{"formula": "Ca6SnSbO2", "sg": "Fm-3m", "case": "(110) surface", "xc": "DFT-r2SCAN", "E_surf [J/m²]": 0.63}
{"formula": "alpha-CN2Sr", "sg": "Pnma, no. 62", "case": "(111) surface plane", "xc": "r²SCAN+rVV10", "E_surf [J/m²]": 0.69}
{"formula": "intermetallic NbNi3", "sg": "Pmmn, no. 59", "case": "(001) surface plane, without spin polarization", "xc": "DFT-PBE", "E_surf [J/m²]": 2.08}
{"formula": "intermetallic BaSrPtAg", "sg": "Pmmn, no. 59", "case": "(001) surface plane", "xc": "DFT-PBE", "E_surf [J/m²]": 0.21}
{"formula": "Li2Ba2Ta3O10", "sg": "I4/mmm", "case": "(001) surface", "xc": "DFT-r2SCAN", "E_surf [J/m²]": 0.84}
{"formula": "Pd2ZrAl", "sg": "R-3m", "case": "(0001) surface", "xc": "DFT-r2SCAN", "E_surf [J/m²]": 1.70}
{"formula": "AcBrS", "sg": "R-3m, no. 166", "case": "(0001) surface plane", "xc": "r²SCAN+rVV10", "E_surf [J/m²]": 0.09}
{"formula": "iron telluride FeTe2", "sg": "Pa-3, no. 205", "case": "(100) surface plane", "xc": "r²SCAN+rVV10", "E_surf [J/m²]": 0.51}
{"formula": "intermetallic Sc2MgGa2", "sg": "P4/mbm, no. 127", "case": "(100) surface plane", "xc": "DFT-PBE", "E_surf [J/m²]": 1.28}
{"formula": "HNTh", "sg": "P42/mmc, no. 131", "case": "(102) surface plane", "xc": "r²SCAN+rVV10", "E_surf [J/m²]": 1.10}
{"formula": "Ba2ThN2", "sg": "P-3m1", "case": "(10-13) surface", "xc": "r²SCAN+rVV10", "E_surf [J/m²]": 0.58}
{"formula": "YCo2B2", "sg": "I4/mmm", "case": "(001) surface, no spin", "xc": "DFT-PBE", "E_surf [J/m²]": 1.88}
{"formula": "BaN2Si", "sg": "Cmce, no. 64", "case": "(010) surface plane", "xc": "r²SCAN+rVV10", "E_surf [J/m²]": 0.70}
{"formula": "PdAu", "sg": "Pmma", "case": "(100) surface", "xc": "DFT-r2SCAN", "E_surf [J/m²]": 1.18}
{"formula": "CaAuBi", "sg": "F-43m", "case": "(331) surface", "xc": "DFT-PBE", "E_surf [J/m²]": 0.66}
{"formula": "alpha-TiNBr", "sg": "Pmmn", "case": "(001) surface", "xc": "r²SCAN+rVV10", "E_surf [J/m²]": 0.13}
{"formula": "intermetallic KPd3In2", "sg": "P6/mmm, no. 191", "case": "(10-10) surface plane", "xc": "DFT-r2SCAN", "E_surf [J/m²]": 0.83}
{"formula": "H8La8NaS6", "sg": "R3m, no. 160", "case": "(0001) surface plane", "xc": "DFT-r2SCAN", "E_surf [J/m²]": 0.53}
{"formula": "rhombohedral BiI3", "case": "(0001) surface plane", "xc": "optB86b-vdW", "E_surf [J/m²]": 0.12}
{"formula": "rock-salt NNb", "case": "(100) surface plane", "xc": "DFT-r2SCAN", "E_surf [J/m²]": 1.22}
{"formula": "ordered SrGa1.5Al0.5", "sg": "P-6m2, no. 187", "case": "(10-13) surface plane", "xc": "DFT-r2SCAN", "E_surf [J/m²]": 0.96}
{"formula": "B2OPd2", "sg": "I4/mmm, no. 139", "case": "(001) surface plane", "xc": "DFT-PBE", "E_surf [J/m²]": 1.12}
{"formula": "lanthanum aluminum germanide La2AlGe", "sg": "Pmmn, no. 59", "case": "(001) surface plane", "xc": "DFT-PBE", "E_surf [J/m²]": 0.56}
{"formula": "barium nickel silicide Ba2NiSi", "sg": "P-6m2, no. 187", "case": "(11-20) surface plane", "xc": "DFT-r2SCAN", "E_surf [J/m²]": 0.57}
{"formula": "CaLuPd2", "sg": "Fm-3m", "case": "(110) surface", "xc": "DFT-PBE", "E_surf [J/m²]": 0.83}
{"formula": "calcium actinium magnesium germanide Ca2AcMg4Ge4", "sg": "Immm, no. 71", "case": "(121) surface plane", "xc": "DFT-r2SCAN", "E_surf [J/m²]": 0.72}
{"formula": "intermetallic Au2InGa2Pb", "sg": "R3m, no. 160", "case": "(01-15) surface plane", "xc": "r²SCAN+rVV10", "E_surf [J/m²]": 0.68}
{"formula": "lanthanum antimonide La2Sb", "sg": "Pnnm, no. 58", "case": "(011) surface plane", "xc": "DFT-PBE", "remark": "perhaps lowered by a distortion", "E_surf [J/m²]": 0.45}
{"formula": "BBiSc3", "sg": "Pm-3m, no. 221", "case": "(100) surface plane", "xc": "r²SCAN+rVV10", "E_surf [J/m²]": 1.29}
{"formula": "intermetallic DyNiIn", "sg": "P-62m, no. 189", "case": "(11-20) surface plane, without spin polarization", "xc": "DFT-r2SCAN", "E_surf [J/m²]": 1.37}
{"formula": "cesium osmium boride CsOs2B2", "sg": "I4/mmm, no. 139", "case": "(001) surface plane", "xc": "r²SCAN+rVV10", "E_surf [J/m²]": 0.46}
{"formula": "As2SbY3", "sg": "P-3m1, no. 164", "case": "(01-12) surface plane", "xc": "r²SCAN+rVV10", "E_surf [J/m²]": 0.82}